First-principles data

single water molecule incorporated molecularly or as two hydroxyl groups in amorphous InGaZnO4 with a low density of 5.53 g cm⁻³, at a site beside a void where it rests at charge 0 as two hydroxyls, with O bonded to Ga at 1.97 Å, In at 2.15 Å, and O bonded to Ga at 1.93 Å, In at 2.16 Å | HISS (remark: a learned potential made the glass; not checked against measurements, and a related check on crystals missed; one site in one model) | ΔE(molecule → 2 OH): -0.11 eV